First-principles data

PET-MAD-S 1.6 (machine-learned potential) gives Au substituting for Cu in Ir4Cu (I4/m) (1 in 8) a substitution energy E_sub of 1.1 eV.
DFT (LDA) predicts that Sb at the Pt position (next to 3 Pt and 3 Te) in Pt2Te3 (R-3m) (site fraction 1/16) has an electronic density of states near the Fermi level (within about 0.4 eV) of 0.402 states/eV per atom.